Computed values

Crystal & Symmetry & Theory & Mean atomic volume [Å3/atom] \\
\hline
monoclinic HfZr₃Pt₄Al₂Bi₂ & #5 & PET-MAD-S 1.6 (machine-learned potential) & 21.4 \\
tetragonal Ti₃PdNi₂ & #123 & DFT-r2SCAN & 14.0 \\
SrScP & P4/nmm & r2SCAN+SOC & 28.6 \\
monoclinic Fe₂Pd₈Au & #12 & MACE-MPA-0 (machine-learned potential) & 15.2 \\